First-principles data

When the etch step *OH + *OH → *O + H2O(g) (H2O forming from OH and a neighbouring OH; once the site has reacted with 2 HCl) on clean bixbyite-type In2O3(111) (1.78 nm² cell) is calculated with rev-vdW-DF2//r2SCAN+rVV10 (remark: not checked against measurements; the initial surface may have a lower form), the ΔE_r (final state: separated products) is 2.48 eV.

When AlH2(CH3O)* → AlH(CH3O)* + H* on D0₂₃-ZrAl3(110), Al-terminated is calculated with RPBE//rev-vdW-DF2 (remark: this method puts whole depositions too far uphill), the surface reaction energy ΔE, each adsorbate in its own cell is 0.11 eV.

We ran rev-vdW-DF2 on the reaction SiHOC(CH3)(CHC(CH3)(O))* → acac* + SiH* on Rh(100) (acac: acetylacetonate) (remark: not checked against measurements) and found that its surface reaction energy ΔE, each adsorbate in its own cell is -0.36 eV.

When the reaction AlH(CH3)2I* → Al(CH3)2I* + H* on Al/Cu-terminated η2-CuAl(001) (axes b < c < a) is calculated with optB88-vdW//rev-vdW-DF2 (remark: this method puts whole depositions too far uphill), the surface reaction energy ΔE, each adsorbate in its own cell is 0.01 eV.

We ran r2SCAN+rVV10//rev-vdW-DF2 on the reaction Al(N(CH3)2)2(Cp)* → Al(N(CH3)2)(Cp)* + N(CH3)2* on Al-terminated Ni2Al3(10-11) (remark: this method puts whole depositions too far uphill; an adsorbate's ring lies on the surface, and has nearly left its metal) and found that its surface reaction energy ΔE, each adsorbate in its own cell is -0.15 eV.

We ran RPBE//rev-vdW-DF2 on the dissociation of adsorbed CH2CCH into adsorbed CHCCH and H on Ir(100) (remark: not checked against measurements) and found that its surface reaction energy ΔE, each adsorbate in its own cell is 0.43 eV.

When CO(ads) → C(ads) + O(ads) on RuAl(110) with Al/Ru termination is calculated with RPBE//rev-vdW-DF2 (remark: not checked against measurements), the surface reaction energy ΔE, each adsorbate in its own cell is 0.45 eV.

We ran HSE06-D3(BJ)//r2SCAN+rVV10 on the reaction O-H* + O-SiH3* → (O)2SiH2* + H2 (later ligand exchange; following O-H* + SiH3(NiPr2) → O-SiH3* + HNiPr2; the grafted Si is bonded to one O of the surface) on hydroxylated monoclinic HfO2(001), with 7.6 bridging OH per nm² (1.06 nm² cell) (remark: not checked against measurements; may be largely strain) and found that its ΔE_rxn (to separated products) is 0.03 eV, its energy change to the adsorbed products, before desorption is 0.02 eV and its desorption energy of the gaseous byproduct is 0.01 eV.

When SiH4* → SiH3* + H* on Br-precovered, Si-terminated TaSi2(10-12) (7.9 Br/nm²) (1.53 nm² cell) is calculated with r2SCAN+rVV10//rev-vdW-DF2 (remark: not checked against measurements; the surface itself rearranges; it may split as it lands; an adsorbed state may be short-lived; the layer has a lower arrangement that the search missed; may include a further rebuilding of the surface), the surface reaction energy ΔE, each adsorbate in its own cell is 0.52 eV.

We ran HSE06-D3(BJ)//r2SCAN+rVV10 on the reaction O-H* + O-InCl2* → (O)2InCl* + HCl (later ligand exchange; following O-H* + InCl3 → O-InCl2* + HCl; the grafted In is bonded to one O and one OH of the surface) on amorphous SiO2 with 4.1 OH per nm² (1.45 nm² cell) (remark: not checked against measurements; may be largely strain; one patch of a glass that a learned potential made) and found that its ΔE_rxn (to separated products) is 1.70 eV, its energy change to the adsorbed products, before desorption is 1.44 eV and its desorption energy of the gaseous byproduct is 0.26 eV.

We ran r2SCAN+rVV10//rev-vdW-DF2 on the reaction MoCpN* + H* → MoN* + CpH* on Mo/N-terminated β-Mo2N(001) (remark: this method puts whole depositions too far uphill) and found that its surface reaction energy ΔE, each adsorbate in its own cell is 0.56 eV.

We ran optB88-vdW//rev-vdW-DF2 on the reaction SiHCl3* → SiCl3* + H* on Si-terminated ZrSi2(021) (axes c < a < b) (remark: not checked against measurements) and found that its surface reaction energy ΔE, each adsorbate in its own cell is -1.21 eV.

We ran r2SCAN+rVV10//rev-vdW-DF2 on the dissociation of surface-bound SiH3N(C(CH3)(NCH3))(CH3) into surface-bound N,N'-dimethylacetamidinate (Me-amd) and SiH3 on Ni/Si-terminated NiSi(010) (axes b < a < c) (Me-amd: N,N'-dimethylacetamidinate) (remark: not checked against measurements; a pose with a barely broken bond is lower) and found that its surface reaction energy ΔE, each adsorbate in its own cell is -0.96 eV.

We ran r2SCAN+rVV10//rev-vdW-DF2 on the reaction MeCpH* → (MeCp)* + H* on Si-terminated HfSi(210) (axes b < c < a) (MeCpH: 1-methylcyclopentadiene) (remark: not checked against measurements) and found that its surface reaction energy ΔE, each adsorbate in its own cell is -0.60 eV.

We ran rev-vdW-DF2 on r2SCAN+rVV10 geometries on the reaction Si-H + HCl → Si-Cl + H2 of one molecule with one Si-H bond in a-Si:H with 10 at.% H (H12Si108 model) (at one 1.49 Å bond picked for a low transition state, with the attacked Si bonded to H at 1.49, Si at 2.40, Si at 2.44 and Si at 2.47 Å, and the leaving H to 1 Si) (remark: the same calculation in r2SCAN+rVV10 missed its lab check on reaction energies; a learned potential made the glass; some cells of the glass have a lower form) and found that its E(reacted glass) + E(gas-phase by-product) − E(pristine glass) − E(gas-phase reactant) is -0.70 eV.

When the reaction Al(iPr-amd)(CH3)* → Al(iPr-amd)* + CH3* on Al-terminated NiAl(100) (iPr-amd: N,N'-diisopropylacetamidinate) is calculated with RPBE//rev-vdW-DF2 (remark: this method puts whole depositions too far uphill), the surface reaction energy ΔE, each adsorbate in its own cell is 0.04 eV.

We ran RPBE//rev-vdW-DF2 on H2O2* + O* → OOH* + OH* over Mo(110) at an O precoverage of 10.7 per nm² (1.12 nm² cell) (remark: not checked against measurements; an adsorbed state may be short-lived; a bond is so stretched that an adsorbate may be little more than its pieces; a pose with a barely broken bond is lower; includes a transfer of charge that depends on the cell, and is probably overstated; the layer has a lower arrangement that the search missed) and found that its surface reaction energy ΔE, each adsorbate in its own cell is -0.48 eV.

When the reaction Hf(MeCp)(CH3)* → Hf(CH3)* + (MeCp)* on Hf/N-terminated HfN(100) is calculated with rev-vdW-DF2 (remark: this method puts whole depositions too far uphill), the surface reaction energy ΔE, each adsorbate in its own cell is 1.31 eV.

We ran r2SCAN+rVV10//rev-vdW-DF2 on the reaction Pt(CH2)(CH3)2(Cp)* → Pt(CH3)2(Cp)* + CH2* on Pt(111) (remark: this method puts whole depositions too far uphill; an adsorbate's ring lies on the surface, and has nearly left its metal) and found that its surface reaction energy ΔE, each adsorbate in its own cell is -0.60 eV.

We ran HSE06-D3(BJ)//r2SCAN+rVV10 with a CCSD(T) cluster correction on the etch step (*Ge)3GeH + Br(g) → (*Ge)3Ge• + HBr(g) (Br• taking H) on (111) surface of germanium with every outermost atom terminated by a single hydrogen atom (1.25 nm² cell) (remark: not checked against measurements; without the halogen atom's spin-orbit coupling) and found that its relative energy of the separated products (separated reactants = 0) is -0.69 eV and its relative energy of the adsorbed product state (separated reactants = 0) is -0.85 eV.

When the reaction SiCl2I* → SiCl2* + I* on Sc/Si-terminated ScSi(010) (axes c < a < b) is calculated with optB88-vdW//rev-vdW-DF2 (remark: not checked against measurements), the surface reaction energy ΔE, each adsorbate in its own cell is -1.25 eV.

We ran RPBE//rev-vdW-DF2 on TiCl4* + SiCl3* -> TiCl3* + SiCl4* on Si/Ti-terminated Ti5Si3 (0001) (remark: this method puts whole depositions too far uphill; the program warned about an electronic state) and found that its surface reaction energy ΔE, each adsorbate in its own cell is 0.24 eV.

When the reaction Al-O + HCl → Al-Cl + H-O of one molecule with one Al-O bond in amorphous Zr2Al2O7 (at one 1.85 Å bond picked for a low transition state, with the attacked Al bonded to 5 O, and the leaving O to 1 Al and 3 Zr at angles of 91°, 101° and 110° to the bond) is calculated with PBE0-D3(BJ) on r2SCAN+rVV10 geometries (remark: the same calculation in r2SCAN+rVV10 missed its lab check on reaction energies; a learned potential made the glass; other bonds change too; the search is unsure in glasses with a metal; the molecule falls apart with no barrier; the attacked bond doesn't fully break), the energy of reaction from the separated gas molecule and glass, negative when energetically favored is 0.18 eV.

We ran r2SCAN+rVV10 on the etch step *GaCl2 + *N + HF(g) + HF(g) → *GaCl2-F + *N-H + HF(g), where F is shared with Ga and Ga (HF splitting its H-F bond over GaCl2 and N, with a second HF as the proton's relay) on 3/4-ML Cl-covered GaN(0001) (ML = one Cl per top Ga) (1.05 nm² cell) (remark: not checked against measurements; other bonds change too; the polar slab has an unscreened field) and found that its lowest reaction energy found among the sites, separated reactants to separated products is 0.31 eV.